{"compound": "In4AlP4As", "space_group": "I-4m2, #119", "method": "DFT (r2SCAN)", "B0 [GPa]": 70}
{"compound": "L12 VPt3", "system": "Zn on the Pt site, 1 in 24", "method": "PBEsol+DMFT", "largest long-lived d-shell local moment in the paramagnetic state [μ_B]": 1.504, "largest unscreened (instantaneous) d-shell local moment [μ_B]": 2.285}
{"compound": "Hf3Rh2In3", "space_group": "P31m, #157", "system": "Sn on the In site, 1 in 18", "method": "SCAN+rVV10", "remark": "doubtful: it includes the strain energy of another functional's geometry", "substitution energy E_sub [eV]": -0.13}
{"compound": "FeMn2Co3Pt4", "space_group": "Amm2, #38", "method": "DFT (r2SCAN)", "remark": "doubtful: the cell and its end members may not have kept one structure", "mixing enthalpy with respect to Amm2 FeCo5Pt4 and Amm2 FeMn5Pt4 [meV per atom]": -79.96}
{"compound": "2H-MoTe2", "space_group": "P6_3/mmc, #194", "system": "Ir on the Mo site, 1 in 8", "method": "r2SCAN+rVV10", "a [Å]": 3.556, "cell parameter along the c axis [Å]": 14.16, "average distance from the dopant site to its 6 nearest neighbors [Å]": 2.699, "per-atom volume change ΔV/V0 [%]": 0.634}
{"compound": "Y3Cu2Ag", "space_group": "P4/mmm, #123", "method": "hybrid DFT (HSE06)", "computed band-gap energy [eV]": 0.00}
{"compound": "Li2SrSe2", "space_group": "P-3m1", "system": "neutral Sr interstitial, 30-atom cell, from the pure elements", "method": "vdW-DF2", "remark": "doubtful: it includes the strain energy of another functional's geometry", "energy of formation [eV]": 3.94}
{"compound": "TiCo2Al2", "space_group": "I4/mmm, #139", "system": "Pb on the Al site, 1 in 10", "method": "DFT (r2SCAN)", "DOS within ~0.4 eV of EF [states/eV per atom]": 0.777, "electron spin polarization in an energy window around EF [%]": -36.93, "net spin magnetic moment per cell [μ_B]": 15.94, "maximum local spin moment [μ_B]": 1.654}
{"compound": "Cs2Sr2PAs", "space_group": "P4mm", "method": "SevenNet-l3i5+D3(BJ) (machine-learned potential)", "formation energy from the elements [eV per atom]": -0.79}
{"compound": "Sc3Ru3BP2(10-10) surface", "space_group": "P-62m, #189", "system": "5.6 Å film", "method": "SevenNet-0 (machine-learned potential)", "surface energy γ [J m-2]": 1.69}
{"compound": "SiSn", "space_group": "C2", "method": "hybrid DFT (HSE06)", "computed band-gap energy [eV]": 0.69}
{"compound": "Ga8N5P3", "space_group": "P3m1", "method": "hybrid DFT (HSE06)", "computed largest energy gap near the Fermi level [eV]": 0.233, "computed energy gap between occupied and unoccupied states [eV]": 0.233}